First-principles data

formula & space group & functional & result \\
\hline
SrV6O11 & Cmcm & r²SCAN+U & calculated band-gap energy 0.0 eV \\
Sc$_{2}$GaF$_{9}$ & No. 164 & r2SCAN & Fröhlich α (electrons) 13.4; hole Fröhlich coupling constant 10.3; mean longitudinal optical phonon energy 64 meV \\